Simulation summary

- SrB<sub>6</sub> [Pm-3m]: PET-MAD-S 1.6+D3(BJ) (machine-learned potential) formation energy -0.6 eV per atom [lab value: formation enthalpy = -50.4 kcal/mol (298 K)]
- Mn3Ni2 [P4/mmm]: r²SCAN+rVV10 (remark: doubtful: it includes the strain energy of another functional's geometry) formation energy -0.2 eV per atom
- BiInPd<sub>2</sub>Zr<sub>2</sub> [I-42d]: GGA-PBEsol formation energy -0.6 eV per atom
- YHfNi2Al4 [Amm2]: PET-OMat-S (machine-learned potential) formation energy -0.6 eV per atom
- Ga<sub>2</sub>Ni<sub>2</sub>Sr [Fddd]: PET-OMat-S (machine-learned potential) formation energy -0.4 eV per atom
- RhTi [Cmcm]: GGA-PBEsol formation energy -0.7 eV per atom [lab value: RhTi (phase not stated): formation enthalpy = -143 kJ/mol (calorimetry at 1400 K, high-temperature mixing calorimetry)]
- ReMo<sub>2</sub>S<sub>4</sub>Se<sub>2</sub> [Cm], nanosheet, 1 layer: PET-MAD-S 1.6 (machine-learned potential) (remark: doubtful: it includes the strain energy of another functional's geometry) formation energy -0.7 eV per atom
- La2Ni3AlGe4 [P-4m2]: LDA (remark: doubtful: it includes the strain energy of another functional's geometry) formation energy -0.7 eV per atom
- ZnCaSbH [R3m]: MACE-MPA-0 (machine-learned potential) formation energy -0.5 eV per atom
- Ta<sub>2</sub>PtS<sub>4</sub>Se<sub>2</sub> [C2/m], nanosheet, 1 layer: MACE-MPA-0 (machine-learned potential) (remark: doubtful: it includes the strain energy of another functional's geometry) formation energy -0.8 eV per atom
- NiZrGe [Pnma]: r²SCAN formation energy -0.8 eV per atom
- SnCo [P6<sub>3</sub>/mmc]: r²SCAN formation energy 0.2 eV per atom [lab value: SnCo (P6/mmm): formation enthalpy = -7 kcal/mol (298 K)]
- Ca2Zn3In [Cm]: r²SCAN+D3(BJ)-ATM formation energy -0.4 eV per atom
- BaMn2Al9 [P6/mmm]: HSE06 (remark: doubtful) formation energy -0.1 eV per atom
- AlMo<sub>2</sub>W [P4<sub>2</sub>/mmc]: HSE06 formation energy -0.2 eV per atom
- Au<sub>2</sub>Ag<sub>2</sub>AsP<sub>3</sub>O<sub>8</sub> [Pm]: r²SCAN+D3(BJ) formation energy -1.1 eV per atom
- Sn<sub>4</sub>MnTe<sub>5</sub> [I4]: GGA-PBEsol formation energy -0.2 eV per atom
- Mo<sub>3</sub>Nb [R-3m]: PET-MAD-S 1.6 (machine-learned potential) formation energy 0.0 eV per atom
- AuPd<sub>4</sub>Nb<sub>5</sub> [P4/mmm]: PET-OMAD-S (machine-learned potential) formation energy -0.3 eV per atom
- Co<sub>11</sub>Si<sub>5</sub> [Pm-3m]: LDA formation energy -0.4 eV per atom
- Pt<sub>3</sub>V<sub>2</sub>Se<sub>5</sub>Te<sub>5</sub> [Cm], nanosheet, 1 layer: r²SCAN+rVV10 (remark: doubtful: it includes the strain energy of another functional's geometry) formation energy -0.4 eV per atom
- SrPbBa<sub>2</sub>O<sub>4</sub> [Cmmm]: MACE-MPA-0 (machine-learned potential) formation energy -2.3 eV per atom
- Ga5BAs6 [Pm]: PET-OMAD-S (machine-learned potential) formation energy -0.2 eV per atom
- AgYS<sub>2</sub> [P-42<sub>1</sub>m]: GGA-PBEsol formation energy -1.4 eV per atom